r2SCAN+rVV10 in VASP gives a single Mo adatom on the Cu_0.75Ti_0.25 top layer of Cu(111) (remark: not checked against measurements; the program warned about an electronic state; the added element's arrangement is assumed) a hopping diffusion barrier E_hop along the lowest-barrier direction of 0.314 eV.

PBEsol predicts that a single Cu adatom on the Ru_0.75Ta_0.25 top layer of Ru(0001) (remark: not checked against measurements; the added element's arrangement is assumed) has a hopping diffusion barrier E_hop along the lowest-barrier direction of 0.358 eV.

PBEsol predicts that an isolated Co adatom on a pseudomorphic Pd monolayer on Mo(110) (remark: not checked against measurements; the added element's arrangement is assumed) has a hopping diffusion barrier E_hop along the lowest-barrier direction of 0.484 eV.